Simulation summary

Nb4W2CoAg [No. 166] | MACE-MPA-0 (machine-learned potential) | heat of formation: 0.18 eV per atom
Cd3Hg2Se4Te [No. 160] | DFT (r2SCAN) | heat of formation: -0.51 eV per atom
Pb3SeTe2 [I4/mmm] | revTPSS | heat of formation: -0.43 eV per atom
Ca2TiO4 [No. 139] | DFT-PBEsol | heat of formation: -3.18 eV per atom
BaSr2MgP2O [No. 107] | DFT (r2SCAN) | heat of formation: -1.53 eV per atom
LiZrRhGe [No. 216] | DFT (LDA) | heat of formation: -0.82 eV per atom
Mg3RuPd2Sn3 [No. 189] | SCAN (remark: doubtful: it includes the strain energy of another functional's geometry) | heat of formation: -0.51 eV per atom
Y2Ni4AlGe3 [P-4m2] | r2SCAN+rVV10 (remark: doubtful: it includes the strain energy of another functional's geometry) | heat of formation: -0.75 eV per atom
CaPbY4O8 [No. 216] | MS2 (remark: doubtful: it includes the strain energy of another functional's geometry) | heat of formation: -3.14 eV per atom
Cr3NiSi4 [R3] | DFT-PBEsol | heat of formation: -0.41 eV per atom
CoAgNi5 [No. 160] | SevenNet-0 (machine-learned potential) | heat of formation: 0.14 eV per atom
LaScO3 [Imma] | DFT (r2SCAN) | heat of formation: -3.87 eV per atom
FePt6Pd [P4/mmm] | DFT (LDA) | heat of formation: -0.11 eV per atom
HfNbMn2 [No. 123] | SevenNet-0 (machine-learned potential) | heat of formation: -0.18 eV per atom
PtNi3S6 [No. 146] | MS1 (remark: doubtful: it includes the strain energy of another functional's geometry) | heat of formation: -0.23 eV per atom
Nb3WSi2C6 [No. 156] | r2SCAN+rVV10 (remark: doubtful: it includes the strain energy of another functional's geometry) | heat of formation: 0.10 eV per atom